Calculations on theta-CuGa2 in P4/mmm ((001) top surface, current in that plane and perpendicular to [100], single crystal with fully diffuse surfaces) with r2SCAN + a Boltzmann size-effect model (remark: not checked against measurements; its bulk resistivity comes from a calculation that missed its lab check) yield a thin-film resistivity at 295 K (5 nm thick) of 12.1 μΩ cm, a thin-film resistivity at 295 K (10 nm thick) of 9.35 μΩ cm and a thin-film resistivity at 295 K (20 nm thick) of 7.84 μΩ cm.
With PBEsol + a Boltzmann size-effect model, we obtain for OsAl in Pm-3m (averaged over orientations, single crystal with fully diffuse surfaces) (remark: not checked against measurements; its bulk resistivity comes from a calculation that missed its lab check) a thin-film resistivity at 295 K (5 nm thick) of 11.7 μΩ cm, a thin-film resistivity at 295 K (10 nm thick) of 8.95 μΩ cm, a thin-film resistivity at 295 K (20 nm thick) of 7.50 μΩ cm and a thin-film resistivity at 295 K (50 nm thick) of 6.66 μΩ cm.
Calculations on cubic CuAu3 in Pm-3m ((111) single crystal, in-plane transport perpendicular to [10-1], fully diffuse surface scattering (p = 0)) with r2SCAN + a Boltzmann size-effect model (remark: not checked against measurements; its bulk resistivity comes from a calculation that missed its lab check) yield a thin-film resistivity at 295 K (5 nm thick) of 13.9 μΩ cm, a thin-film resistivity at 295 K (10 nm thick) of 9.67 μΩ cm and a thin-film resistivity at 295 K (20 nm thick) of 7.40 μΩ cm.
Calculations on beta1-NiZn ((110) single crystal, in-plane transport perpendicular to [001], fully diffuse surface scattering (p = 0)) with r2SCAN + a Boltzmann size-effect model (remark: not checked against measurements; its bulk resistivity comes from a calculation that missed its lab check) yield a thin-film resistivity at 295 K (5 nm thick) of 9.59 μΩ cm, a thin-film resistivity at 295 K (10 nm thick) of 7.44 μΩ cm and a thin-film resistivity at 295 K (20 nm thick) of 6.20 μΩ cm.
Calculations on Heusler MgNi2In (single-crystalline, specularity parameter p = 0, average over crystal orientations) with RPBE + a Boltzmann size-effect model (remark: not checked against measurements; its bulk resistivity comes from a calculation that missed its lab check) yield a thin-film resistivity at 295 K (5 nm thick) of 15.2 μΩ cm, a thin-film resistivity at 295 K (10 nm thick) of 11.4 μΩ cm, a thin-film resistivity at 295 K (20 nm thick) of 9.29 μΩ cm and a thin-film resistivity at 295 K (50 nm thick) of 7.94 μΩ cm.
With r2SCAN + a Boltzmann size-effect model, we obtain for rhombohedral Al5Mo in R-3c ((0001) single crystal, in-plane transport perpendicular to [11-20], fully diffuse surface scattering (p = 0)) (remark: not checked against measurements; its bulk resistivity comes from a calculation that missed its lab check) a thin-film resistivity at 295 K (5 nm thick) of 47.6 μΩ cm, a thin-film resistivity at 295 K (10 nm thick) of 34.4 μΩ cm and a thin-film resistivity at 295 K (20 nm thick) of 27.3 μΩ cm.
With r2SCAN + a Boltzmann size-effect model, we obtain for MoPt2-type VNi2 (single-crystalline, specularity parameter p = 0, average over crystal orientations) (remark: not checked against measurements; its bulk resistivity comes from a calculation that missed its lab check) a thin-film resistivity at 295 K (5 nm thick) of 34.2 μΩ cm, a thin-film resistivity at 295 K (10 nm thick) of 28.0 μΩ cm, a thin-film resistivity at 295 K (20 nm thick) of 24.8 μΩ cm and a thin-film resistivity at 295 K (50 nm thick) of 23.0 μΩ cm.
Calculations on tetragonal YPd2Si2 in I4/mmm (single-crystalline, specularity parameter p = 0, average over crystal orientations) with RPBE + a Boltzmann size-effect model (remark: not checked against measurements; its bulk resistivity comes from a calculation that missed its lab check) yield a thin-film resistivity at 295 K (5 nm thick) of 31.2 μΩ cm, a thin-film resistivity at 295 K (10 nm thick) of 24.7 μΩ cm, a thin-film resistivity at 295 K (20 nm thick) of 21.3 μΩ cm and a thin-film resistivity at 295 K (50 nm thick) of 19.3 μΩ cm.